DFT results

AlH(N(CH3)2)2* on Al/Co-terminated CoAl(110) by rev-vdW-DF2 (remark: some starts fell apart, so it may be short-lived) => minimum adsorbate–surface Al–Co distance 2.38 Å, shortest adsorbate-surface Al-Al bond length 2.63 Å, minimum adsorbate–surface N–Al distance 2.26 Å, minimum adsorbate–surface H–Co distance 1.54 Å, adsorbate Al–N bond length 1.90 Å, adsorbate C–N bond length 1.47 Å